Calculated properties

A surface Si atom (bonded to 3 Co and 3 Si, and to N of the adsorbate; level with the adsorbate-free surface's top heavy atom) beside intact adsorbed HNMe2 on pristine CoSi2(111) terminated by a complete Si–Co–Si triple layer (adsorbed at an areal density of 0.91/nm²) was studied in r²SCAN+rVV10, where its shortest Si-Co bond distance equals 2.27 Å, its Si-Co bond length (max) equals 2.29 Å, its length of the shortest silicon–silicon bond equals 2.59 Å, its d_max(Si–Si) equals 2.60 Å and its surface–adsorbate Si–N bond length equals 1.98 Å.